DFT results

[HSE06-D3(BJ)//r2SCAN+rVV10] α-cristobalite SiO2(101) with 4.9 single silanols per nm², reaction O-V(NMe2)3* → O-V(NMe2)(NMeCH2)* + HNMe2 (hydrogen transfer between ligands; following O-H* + V(NMe2)4 → O-V(NMe2)3* + HNMe2; the grafted V is bonded to one O of the surface), 1.63 nm² cell (remark: not checked against measurements; the reference surface isn't in its lowest form): desorption energy of the gaseous product = 0.92 eV
[RPBE//r2SCAN+rVV10] OH-covered a-Ta2O5 with 4.7 OH nm⁻², reaction O-H* + O-Ti(OiPr)3* → (O)2Ti(OiPr)2* + iPrOH (later ligand exchange; following O-H* + Ti(OiPr)4 → O-Ti(OiPr)3* + iPrOH; the grafted Ti is bonded to two O and one OH of the surface), 1.27 nm² surface cell (remark: not checked against measurements; one patch of a glass that a learned potential made): desorption energy of the gaseous product = 0.54 eV
[RPBE//r2SCAN+rVV10] bare GaAs(110), etch step *Ga + *AsH2 + HF(g) → *Ga-F + AsH3(g) (HF turning AsH2 into AsH3; once the site has reacted with 2 HF), 1.35 nm² cell (remark: not checked against measurements; a better way to the gas may need less): desorption energy of the gaseous product = 0.27 eV
[rev-vdW-DF2//r2SCAN+rVV10] bare GaSb(110), etch step *Ga + *SbH2 + HF(g) → *Ga-F + SbH3(g) (HF turning SbH2 into SbH3; once the site has reacted with 2 HF), 1.58 nm² cell (remark: not checked against measurements; a better way to the gas may need less; the reference surface relaxed to a lower form): desorption energy of the gaseous product = 0.66 eV
[r2SCAN+rVV10] bare rutile SnO2(110), etch step *OH + *OH → *O + H2O(g) (H2O forming from OH and a neighbouring OH; once the site has reacted with 2 HBr), 1.29 nm² cell (remark: not checked against measurements; includes a rearrangement after desorption; sensitive to the slab's thickness): desorption energy of the gaseous product = 0.90 eV
[RPBE//r2SCAN+rVV10] bare In0.5Ga0.5As(110), etch step *Ga + *AsH2 + HF(g) → *Ga-F + AsH3(g) (HF turning AsH2 into AsH3, with its F going to Ga; once the site has reacted with 2 HF), 1.46 nm² cell (remark: not checked against measurements; a better way to the gas may need less; the alloy is an ordered stand-in): desorption energy of the gaseous product = 0.18 eV
[r2SCAN+rVV10] hydroxylated α-Al2O3(0001), with 5.1 terminal OH and 5.1 bridging OH per nm², reaction O-H* + GaMe3 → O-GaMe2* + CH4 (first ligand exchange), 1.37 nm² supercell (remark: not checked against measurements; includes a rearrangement after desorption): desorption energy of the gaseous product = -0.10 eV
[r2SCAN+rVV10] β-Si3N4(0001) terminated with 6.0 NH2/nm² and 6.0 NH/nm², etch step (*N)2(*NH)SiF + HF(g) + HF(g) → (*N)(*NH)SiF2 + *NH + HF(g) (HF breaking the Si-N back bond (to *N), with a second HF as the proton's relay), 1.50 nm² surface cell (remark: not checked against measurements; a better way to the gas may need less): desorption energy of the gaseous product = 0.36 eV
[r2SCAN+rVV10] hydroxylated monoclinic ZrO2(-111), with 4.5 bridging OH per nm², reaction O-H* + (O)2Zr(NEtMe)2* → (O)3Zr(NEtMe)* + HNEtMe (later ligand exchange; following O-H* + Zr(NEtMe)4 → O-Zr(NEtMe)3* + HNEtMe and then O-H* + O-Zr(NEtMe)3* → (O)2Zr(NEtMe)2* + HNEtMe; the grafted Zr is bonded to four O of the surface), 1.33 nm² supercell (remark: not checked against measurements; may be largely strain): desorption energy of the gaseous product = 1.53 eV
[rev-vdW-DF2//r2SCAN+rVV10] CuCl surface with (110) orientation, ligand transfer Cl* + HI → I* + HCl, which hands I to a top Cu atom (originally bonded to 3 Cl), 1.60 nm² surface cell (remark: not checked against measurements; includes a rearrangement after desorption; the whole slab distorted, so it may not be the real surface): desorption energy of the gaseous product = -0.21 eV
[r2SCAN+rVV10] Si0.5Ge0.5(100)(2×1) with two H per dimer (one on each atom), etch step (*Ge)2(*SiH)Ge• + Cl2(g) → (*Ge)2(*SiH)GeCl + Cl(g) (the dangling bond taking Cl from Cl2), 1.22 nm² surface cell (remark: not checked against measurements; one random arrangement of the alloy; other bonds change too): desorption energy of the gaseous product = 1.66 eV
[RPBE//r2SCAN+rVV10] W(110) with its terrace covered by 0.9 F per nm², etch step *WOF + *F → WOF2(g) (the W is an adatom, and takes F from the terrace), 1.13 nm² surface cell (remark: not checked against measurements; a structure isn't fully relaxed; its electronic state is in doubt; the open-shell product is less sure): desorption energy of the gaseous product = 3.56 eV
[RPBE//r2SCAN+rVV10] Co(0001) with 1.2 F per nm² on its terrace, etch step *CoF + *F → CoF2(g) (the Co is an adatom, and takes F from the terrace), 0.84 nm² cell (remark: not checked against measurements; its electronic state is in doubt; the open-shell product is less sure): desorption energy of the gaseous product (from its lowest adsorbed form found) = 1.68 eV
[HSE06-D3(BJ)//r2SCAN+rVV10] Si(100)-(2×1):F with one F per dimer atom, etch step (*Si)2SnF2 → the surface without it + SnF2(g) (SnF2 leaving; once the site has reacted with 1 F2; Sn in place of the reacting Si atom), 1.18 nm² surface cell (remark: r2SCAN+rVV10 missed its lab check on desorption; the product is barely a minimum): desorption energy of the gaseous product = 0.82 eV